First-principles data

## Cs1 In1 Mo2 O8 (P$\bar{3}$m1, no. 164)
r2SCAN results
remark: without LO-TO splitting
top optical phonon: 985 cm⁻¹

## Hg1 O3 Sr2 (I4/mmm, no. 139)
PBEsol results
remark: without LO-TO splitting
top optical phonon: 469 cm⁻¹

## Bi2O2S (P-3m1), +2% biaxial strain in the (0001) plane, other dimensions held
AM05 results
remark: without LO-TO splitting
top optical phonon: 377 cm⁻¹

## As1 Cd1 Ge1 Sb1 (Cc, no. 9)
GAM results
remark: without LO-TO splitting
top optical phonon: 220 cm⁻¹